First-principles data

Crystal & Space group & Functional & Plasma frequency ω$_p$ [eV] & v$_F$,rms [×10⁵ m/s] & Figure of merit ρ$_{0λ}$ [×10⁻¹⁶ Ω m²] & ħω_p,min [eV] & Largest principal plasma frequency [eV] & ρ × λ (best axis) [×10⁻¹⁶ Ω m²] \\
\hline
orthorhombic UCrC$_2$ & Pnma & DFT-r2SCAN & 1.07 & 1.18 & 52.9 & 0.96 & 1.16 & 49.8 \\
La3Ge5 & Fdd2 & DFT-r2SCAN & 2.00 & 2.74 & 36.9 & 1.64 & 2.52 & 25.9 \\
tetragonal La$_2$Rh$_4$InSn$_3$ & P-4m2 & DFT-r2SCAN & 3.71 & 4.10 & 15.7 & 2.46 & 4.20 & 12.2 \\
hexagonal Ca$_3$PtIn$_3$Ge$_2$ & P-62m & DFT-r2SCAN & 3.23 & 6.03 & 30.6 & 3.18 & 3.32 & 26.1 \\
trigonal Zr$_6$C$_5$ & P3$_1$12 & DFT-r2SCAN & 2.91 & 4.38 & 26.0 & 2.21 & 3.20 & 21.8 \\
Sc2Zn16In & R3m & DFT-r2SCAN & 4.24 & 7.11 & 20.6 & 4.11 & 4.47 & 19.2 \\
Cr2BeB2 & P4/mbm & DFT-r2SCAN & 2.71 & 2.72 & 19.3 & 2.58 & 2.78 & 18.7 \\
Mg5In4Ga2 & Pbam & DFT-r2SCAN & 6.19 & 9.96 & 13.5 & 5.22 & 7.68 & 9.54 \\